According to r²SCAN+SOC, Al3In2Sb5 in R-3m has an electronic DOS in a window of about ±0.2 eV centered on the Fermi energy of 0.546 states/eV per atom.

At the DFT-PBEsol level, Zr5CN4 in P-6m2 shows an electronic DOS in a window of about ±0.2 eV centered on the Fermi energy of 0.633 states/eV per atom, a modulus of rigidity (Hill average) of 87.86 GPa, a Hill-averaged Young's modulus of 233.8 GPa, a c11 of 423.2 GPa, a c12 of 140.8 GPa and a c13 of 80.86 GPa.

At the DFT (LDA) level, Rh2LaCa in P4/mmm (remark: doubtful) shows an electronic DOS in a window of about ±0.2 eV centered on the Fermi energy of 0.536 states/eV per atom and an average vF of 4.236 10⁵ m/s.

According to r²SCAN+rVV10, GaCuAuLa in R3m (in the LaNiCuGa lattice) has an electronic DOS in a window of about ±0.2 eV centered on the Fermi energy of 0.639 states/eV per atom and an average vF of 4.262 10⁵ m/s.

According to DFT-PBEsol, ZnCuPtBa in R3m has an electronic DOS in a window of about ±0.2 eV centered on the Fermi energy of 0.432 states/eV per atom, a modulus of rigidity (Hill average) of 24.87 GPa, a Hill-averaged Young's modulus of 65.86 GPa, a c11 of 129.6 GPa, a c12 of 62.38 GPa and a c13 of 25.37 GPa.

At the PBEsol+SOC level, Cu2CaSrAs2 in P-3m1 shows an electronic DOS in a window of about ±0.2 eV centered on the Fermi energy of 0.127 states/eV per atom.

At the DFT-r2SCAN level, CsCl-type InRh (under biaxial strain of +0.8% in the (110) plane) shows an electronic DOS in a window of about ±0.2 eV centered on the Fermi energy of 0.575 states/eV per atom, an average vF of 4.192 10⁵ m/s, an E_strain of 1.541 meV/atom and a mean in-plane stress (negative in compression) of 1.819 GPa.

According to DFT-HSE06, CuCa2 in I4/mmm (remark: doubtful) has an electronic DOS in a window of about ±0.2 eV centered on the Fermi energy of 0.722 states/eV per atom.

According to HSEsol, SrSbAs in P3m1 (on the lattice of BaSbAs) has an electronic DOS in a window of about ±0.2 eV centered on the Fermi energy of 0.247 states/eV per atom.

According to MS2, In3PtRh2Mg3 in P-62m has an electronic DOS in a window of about ±0.2 eV centered on the Fermi energy of 0.440 states/eV per atom.

According to r²SCAN+D3(BJ), TaF4 in I4/mmm (-1% biaxial strain in the (001) plane) has an electronic DOS in a window of about ±0.2 eV centered on the Fermi energy of 0.449 states/eV per atom, an E_strain of 3.108 meV/atom and a mean in-plane stress (negative in compression) of -3.661 GPa.

At the DFT-HSE06 level, Cu2MgSrSi2 in P-3m1 shows an electronic DOS in a window of about ±0.2 eV centered on the Fermi energy of 0.335 states/eV per atom, a modulus of rigidity (Hill average) of 49.60 GPa, a Hill-averaged Young's modulus of 120.7 GPa, a c11 of 169.4 GPa, a c12 of 37.24 GPa and a c13 of 33.70 GPa.

According to DFT-r2SCAN, Pd5Fe4 in I4/mmm has an electronic DOS in a window of about ±0.2 eV centered on the Fermi energy of 0.881 states/eV per atom, a spin polarization near EF of -70.15 % and a highest spin moment of any atom of 3.314 μ_B.

At the DFT-PBEsol level, MoC in Cmcm (on the lattice of MoB) shows an electronic DOS in a window of about ±0.2 eV centered on the Fermi energy of 0.502 states/eV per atom and an average vF of 5.345 10⁵ m/s.

At the BEEF-vdW level, AgZr2Hf in P4/mmm shows an electronic DOS in a window of about ±0.2 eV centered on the Fermi energy of 0.861 states/eV per atom and an average vF of 2.689 10⁵ m/s.

At the LDA (VWN) level, Ba2Bi3 in Immm shows an electronic DOS in a window of about ±0.2 eV centered on the Fermi energy of 0.453 states/eV per atom.

According to MS1, Mo4NbTi in F-43m has an electronic DOS in a window of about ±0.2 eV centered on the Fermi energy of 0.727 states/eV per atom.

At the LAK level, Ir2Si in Fm-3m shows an electronic DOS in a window of about ±0.2 eV centered on the Fermi energy of 0.800 states/eV per atom and an average vF of 6.639 10⁵ m/s.

At the DFT (LDA) level, TaMo3CN3 in P3m1 shows an electronic DOS in a window of about ±0.2 eV centered on the Fermi energy of 0.582 states/eV per atom.

At the HISS level, VSb2 in I4/mcm (-2% biaxial strain in the (110) plane) shows an electronic DOS in a window of about ±0.2 eV centered on the Fermi energy of 0.356 states/eV per atom, an E_strain of 14.39 meV/atom and a mean in-plane stress (negative in compression) of -6.247 GPa.

At the BEEF-vdW level, TiSc2GeN in P4/mmm shows an electronic DOS in a window of about ±0.2 eV centered on the Fermi energy of 0.883 states/eV per atom.

At the mBEEF level, W3Ta in Immm (under biaxial strain of +1% in the (001) plane) shows an electronic DOS in a window of about ±0.2 eV centered on the Fermi energy of 0.359 states/eV per atom, an average vF of 8.144 10⁵ m/s, an E_strain of 4.507 meV/atom and a mean in-plane stress (negative in compression) of 4.814 GPa.

According to DFT-PBEsol, WNbO5 in Amm2 (in the RuWO5 lattice) has an electronic DOS in a window of about ±0.2 eV centered on the Fermi energy of 0.324 states/eV per atom.

According to AM05, HfTiFe4 in F-43m (remark: doubtful) has an electronic DOS in a window of about ±0.2 eV centered on the Fermi energy of 1.013 states/eV per atom, a spin polarization near EF of -10.62 % and a highest spin moment of any atom of 1.674 μ_B.